AlGa₂SbO₇ in Cm by GGA-PBEsol → directionally averaged hole effective mass (harmonic mean) 3.364 m0
Cd₂HgS₂Te in Imm2 by r²SCAN (remark: doubtful) → directionally averaged hole effective mass (harmonic mean) 0.175 m0
MgHg₂WN₄ in I4̄2m by r²SCAN → directionally averaged hole effective mass (harmonic mean) 3.075 m0
MgZrIrIn in F-43m by WC → directionally averaged hole effective mass (harmonic mean) 0.584 m0
TaNbV₂O₁₀ in Amm2 by TASK (remark: doubtful) → directionally averaged hole effective mass (harmonic mean) 1.638 m0
Ca₂MgO₃ in P3̄m1 by LDA+U → directionally averaged hole effective mass (harmonic mean) 0.884 m0
Rb2CdZnF6 in Fm-3m by AM05 (remark: doubtful) → directionally averaged hole effective mass (harmonic mean) 1.067 m0
MgHg₂Zn₅Te₈ in P3m1 by r²SCAN → directionally averaged hole effective mass (harmonic mean) 0.228 m0
IrSbTe in Pca2₁ by GGA-PBEsol (remark: doubtful) → directionally averaged hole effective mass (harmonic mean) 0.281 m0
Mg2Cd4SeSTe4 in Cm by MS-PBEl → directionally averaged hole effective mass (harmonic mean) 0.263 m0, enthalpy of mixing ΔH_mix from the P3m1 end members MgCd₂STe₂ and MgCd₂SeTe₂ -0.793 meV atom⁻¹
SbVO₄ in I4₁/amd by GGA-PBEsol → directionally averaged hole effective mass (harmonic mean) 0.472 m0
Cd2Mg2SSe3 in P3m1 by TASK → directionally averaged hole effective mass (harmonic mean) 0.560 m0
BiInF₄ in C2/c by r2SCAN+SOC → directionally averaged hole effective mass (harmonic mean) 0.968 m0
In₂Si₄O₁₁ in P1̄ by HSE06+D3(BJ) (remark: doubtful) → directionally averaged hole effective mass (harmonic mean) 5.999 m0
ordered MgSe₀.₅Te₀.₅ in P4/mmm by r²SCAN (remark: doubtful) → directionally averaged hole effective mass (harmonic mean) 0.379 m0
SrCd2F6 in P-31m by r²SCAN → directionally averaged hole effective mass (harmonic mean) 3.676 m0